First-principles data

ωB97M-V/C-PCM//B3LYP-D4 run on Si–O bond cleavage in SiF3-OGa(OH)2(H2O) (gallium silicate cluster model) by OH⁻ in aqueous solution, with 3 extra explicit water molecules and 1 M etchant, via an associative route (remark: this method missed its lab check; includes the metal's uptake of water; the metal may hold too few waters; forms with a further bridge, which can be much lower, were left out) finished: Gibbs free energy change for forming the third intermediate (adduct) from the isolated reactants at 25 °C = -88.1 kJ/mol, free energy of the product complex with respect to the isolated reactants at 25 °C = -82.4 kJ/mol